DFT results

## hafnium titanium vanadium nitride (HfTi<sub>2</sub>V<sub>2</sub>N<sub>5</sub>) [I4/mmm]
WC results
remark: doubtful: it includes the strain energy of another functional's geometry
ΔH<sub>f</sub>: -1.8 eV atom⁻¹

## Mn-Ag-Au-Cu compound MnAg<sub>2</sub>Au<sub>6</sub>Cu<sub>2</sub> [C2/m]
DFT (PBEsol) results
ΔH<sub>f</sub>: 0.0 eV atom⁻¹

## beta-TeI, 2D sheet, 2 monolayers
HISS results
VBM depth below vacuum: 6.7 eV

## D019 WIr<sub>3</sub>
TASK results
DOS within ~0.4 eV of E<sub>F</sub>: 0.518 states/eV per atom

## Ir, silver substitutional (AgIr), 1 in every 27 substituted
DFT (PBEsol) results
length of lattice vector a: 3.840 angstrom
average distance from the dopant site to its 12 nearest neighbors: 2.747 angstrom
volumetric strain based on volume per atom: 0.543 %

## (1 1 0) orthorhombic Cd<sub>2</sub>SnO<sub>4</sub> surface, film thickness 9.7 Å
HISS results
remark: doubtful: it includes the strain energy of another functional's geometry
E<sub>surf</sub>: 1.2 J m⁻²

## Fe-Ni-Ga compound Fe<sub>2</sub>NiGa [I4/mmm], (1 0 0) slab, film thickness 6.9 Å
hybrid DFT (HSE06) results
DOS within ~0.2 eV of E<sub>F</sub>: 0.305 states/eV per atom
spin polarization around the Fermi energy: -19.51 %
largest local magnetic moment (spin contribution): 3.211 μB

## molybdenum tungsten manganese silicide (MoW<sub>2</sub>Mn<sub>6</sub>Si<sub>3</sub>) [C2/m]
HSEsol results
DOS within ~0.4 eV of E<sub>F</sub>: 0.150 states/eV per atom
modulus of rigidity (Hill average): 188.7 GPa
isotropic Young's modulus in the Voigt–Reuss–Hill (VRH) scheme: 471.1 GPa
energy relative to the composition-weighted average of WMn<sub>2</sub>Si and MoMn<sub>2</sub>Si in their P4/mmm forms: 0.593 meV/atom
polycrystalline Poisson's ratio ν (Hill average): 0.248
longitudinal wave velocity of the polycrystalline aggregate: 7.319 km/s